Computed values

CaO₇V₅ in P2₁/c, no. 14 was studied in r2SCAN+U, where its ⟨q_Bader⟩(Ca) equals 1.56 e, its ⟨q_Bader⟩(V) equals 1.66 e and its ⟨q_Bader⟩(O) equals -1.41 e. Fe₂Na₈O₇ in P2₁/c, no. 14 was studied in r2SCAN+U, where its maximum integrated spin magnetization within an atomic sphere equals 3.71 μ_B and its energy difference E_non-AM − EAM between the most stable non-altermagnetic and altermagnetic orders equals -1.0 meV per magnetic atom. Ag₃GaSc₄ in P4/mmm, no. 123 was studied in DFT-r2SCAN, where its ε″ (interband, 3 eV) equals 9.1 and its ε″ (interband, 5 eV) equals 8.0. Within DFT-r2SCAN, Al₃Ir₂NiTi₂Zr in Amm2, no. 38 is found to have a zirconium electric field gradient (Vzz) of 6.07 ×10²¹ V/m², an asymmetry parameter of the electric field gradient at Zr of 0.64, a Zr quadrupolar coupling magnitude of 25.8 MHz, a highest ν_NQR(Zr) of 7.25 MHz, a titanium electric field gradient (Vzz) of 3.70 ×10²¹ V/m² and an asymmetry parameter of the electric field gradient at Ti of 0.31. C₈H₁₄S₄ in P1̄, no. 2 was studied in DFT-r2SCAN, where its r2SCAN Eg w/o SOC equals 3.81 eV. Within DFT-r2SCAN, the 237Np Mössbauer spectrum of K4SmNp3O12 in P-1 is found to have a site-averaged isomer shift δIS (rel. to NpAl₂) of -53 mm/s. Within r2SCAN+rVV10, C16H22N2O4S in P1 is found to have a conduction-band effective mass of 1.70 m_e. PPdPt in Pnma, no. 62 was studied in DFT-r2SCAN, where its average atomic basin volume of palladium from Bader analysis equals 15.2 Å^3, its average atomic basin volume of platinum from Bader analysis equals 17.5 Å^3 and its average atomic basin volume of phosphorus from Bader analysis equals 12.6 Å^3. Within r2SCAN+rVV10, BiCLa₂Y in P4/mmm, no. 123 is found to have a lanthanum electric field gradient (Vzz) of -36.9 ×10²¹ V/m², an asymmetry parameter of the electric field gradient at La of 0.01, a La quadrupolar coupling magnitude of 184 MHz, a highest ν_NQR(La) of 39.4 MHz, an yttrium electric field gradient (Vzz) of -27.9 ×10²¹ V/m² and an asymmetry parameter of the electric field gradient at Y of 0.00. Within DFT-r2SCAN, AuIn₄PtSr₂ in Amm2, no. 38 is found to have a 400–700 nm absorption cross section per volume of a sphere in water in the small-particle limit of 16 μm²/μm³ and a 700–1350 nm absorption cross section per volume of a sphere in water in the small-particle limit of 6.1 μm²/μm³. Ba₂NSbSr in P4/mmm, no. 123 was studied in r2SCAN+rVV10, where its n(Ba 5p) per atom summed over filled states equals 6.0, its centre of gravity of the occupied Ba 5p states with respect to the Fermi energy equals -13.52 eV, its n(Sb 5s) per atom summed over filled states equals 1.8, its centre of gravity of the occupied Sb 5s states with respect to the Fermi energy equals -8.64 eV, its n(Sb 5p) per atom summed over filled states equals 4.8 and its centre of gravity of the occupied Sb 5p states with respect to the Fermi energy equals -1.85 eV. Within DFT-r2SCAN, HO₄SeTl in P2₁/m, no. 11 is found to have a splitting of the top two valence bands of 0.00 eV. Within r2SCAN+rVV10, Pt2Te3 in R-3m is found to have an elastic shear modulus of 36.3 GPa, an E of 91.6 GPa, a Poisson ratio of 0.26, a crystal density of 10.7 g/cm^3, an incompressibility K of 53.4 GPa and a universal elastic anisotropy index of 2.2. Within r2SCAN with spin–orbit coupling, C₁₂H₁₈O₅ in P1̄, no. 2 is found to have a valence-band spin splitting of 0.00 meV, a spin-splitting parameter α of the valence band of 0.00 eV Å, an energy separation of the spin-split conduction bands of 0.00 meV and a spin-splitting parameter α of the conduction band of 0.00 eV Å. Within DFT-r2SCAN, CaPd₈Sr₃ in R3m, no. 160 is found to have a ⟨q_Bader⟩(Sr) of 1.33 e, a ⟨q_Bader⟩(Ca) of 1.38 e and a ⟨q_Bader⟩(Pd) of -0.67 e. Within r2SCAN+U, CoGa₂GeO₆ in C2/c, no. 15 is found to have a separation of the two highest valence bands in the VBM spin channel of 0.04 eV.